Computed values

tetragonal LuO4Ta (I4_1/amd, No. 141) by r2SCAN+rVV10 => conduction-band effective mass 0.58 m_0
SSeW, 2D sheet by DFT (PBEsol) (remark: doubtful) => conduction-band effective mass 0.42 m_0
wurtzite BN, +1.5% uniaxial strain along [0001] by DFT (PBEsol) => conduction-band effective mass 0.41 m_0
Mg3ZnSi2O8 (R-3m) by DFT (PBE) => conduction-band effective mass 0.35 m_0
tetragonal HfO6Sr2Ti (I4/m, No. 87) by revPBE (remark: doubtful) => conduction-band effective mass 0.83 m_0
YGaAlN3 (Cm) by DFT (PBEsol) => conduction-band effective mass 0.62 m_0
trigonal CSi (P3m1, No. 156), +2% uniaxial strain along [0001] by RPBE => conduction-band effective mass 0.36 m_0 [measured: unstrained CSi (alpha, wurtzite, P63mc): electron mass 0.6 m_e (300 K)]
ZrGe2SiO8 (P3m1) by DFT (r2SCAN) => conduction-band effective mass 0.55 m_0
LuNbO4 (P-4m2) by PW91 (remark: doubtful) => conduction-band effective mass 0.59 m_0
tetragonal AsBeLi (P4/nmm, No. 129), +2% uniaxial strain along [100], other dimensions held by DFT (PBE) => conduction-band effective mass 0.32 m_0
orthorhombic ordered Mg0.25Zn0.75O (Amm2, No. 38), +2% uniaxial strain along [100] by DFT (PBE) => conduction-band effective mass 0.22 m_0
monoclinic CO8Si2Sn (C2, No. 5) by DFT (LDA) => conduction-band effective mass 0.61 m_0
rhombohedral ClCu3S3Te (R3m, No. 160), -0.5% biaxial strain in the (11-20) plane by DFT (PBE) => conduction-band effective mass 0.37 m_0
ScInN2 (R3m) by DFT (PBEsol) => conduction-band effective mass 0.19 m_0
spinel GeNi2O4, +1.6% biaxial strain in the (001) plane by DFT (r2SCAN) => conduction-band effective mass 0.36 m_0
trigonal Cd4Mg2Se3Te3 (P3m1, No. 156) by GLLB-SC => conduction-band effective mass 0.14 m_0
orthorhombic Br5ClCs2Pb2 (Fmm2, No. 42), -1.6% biaxial strain in the (010) plane by DFT (LDA) => conduction-band effective mass 0.22 m_0
rhombohedral Cd2GeHfO6 (R3, No. 146) by DFT (LDA) => conduction-band effective mass 0.29 m_0
Ba4CdO5 (I4/mmm) by WC => conduction-band effective mass 0.51 m_0
monoclinic ordered Sn0.5Si0.5O2 (C2, No. 5), +1.5% uniaxial strain along [010], other dimensions held by DFT (PBEsol) => conduction-band effective mass 0.64 m_0
orthorhombic O4SnZn3 (Imm2, No. 44) by DFT (r2SCAN) => conduction-band effective mass 0.49 m_0
hexagonal perovskite Cl3NiRb, -0.75% biaxial strain in the (0001) plane by DFT (PBE) (remark: doubtful) => conduction-band effective mass 3.37 m_0
La2AlTaO7 (Cmmm) by DFT (PBE) => conduction-band effective mass 0.29 m_0
trigonal AlGa2N6Sc3 (P3m1, No. 156), -1.5% biaxial strain in the (0001) plane by DFT (PBE) => conduction-band effective mass 0.28 m_0